DFT results

We ran DFT-PBEsol on HfTa$_2$NbC$_4$ (I4/mmm) ((110) in-plane biaxial strain of +0.75%) and found that its atomic volume is 11 Å³/atom.